First-principles data

compound & case & functional & remark & result \\
\hline
HCO(ad) on an Ir(211) slab preloaded with 1.6 C5H4Et groups per nm² & surface cell area 1.82 nm² & r2SCAN+rVV10//rev-vdW-DF2 & the same calculation in rev-vdW-DF2 missed its lab check on clean surfaces & formation energy (against CH4(g), H2O(g) and H2(g)) 0.71 eV \\
atomic O coadsorbed with acetylacetonate on Rh(211) (acac preadsorbed at 1.7 per nm²) & 1.78 nm² cell, acac: acetylacetonate & rev-vdW-DF2 & this method missed its lab check on clean surfaces & formation energy (against H2O(g) and H2(g)) 0.08 eV \\